Simulation summary

YMoC<sub>2</sub> (Pnma); PBEsol; net magnetic moment μ: 0.0 μB/atom
Ba<sub>2</sub>CoO<sub>4</sub> (P2<sub>1</sub>/c); r²SCAN; net magnetic moment μ: 0.0 μB/atom
Be<sub>35</sub>CoSe<sub>36</sub> (P1); r²SCAN; net magnetic moment μ: 0.0 μB/atom
SrRhSn<sub>4</sub>(010) (Cmcm); RPBE; *CO adsorption energy ΔE from RPBE: -0.27 eV; *COOH adsorption energy ΔE from RPBE: -0.37 eV; RPBE adsorption energy difference (CO minus COOH): 0.10 eV
La<sub>2</sub>SnI<sub>8</sub> (C2/m); r2SCAN+rVV10; net magnetic moment μ: 0.0 μB/atom
Y<sub>4</sub>Pt<sub>2</sub>GeAs (Pm); r²SCAN; calculated band gap E<sub>g</sub>: 0.0 eV
Y<sub>2</sub>CuS(010) (Cmcm); RPBE; RPBE ΔE<sub>ads</sub>(*H): -0.44 eV
Ni4Al (P4/mmm); r2SCAN+rVV10; compression modulus: 211 GPa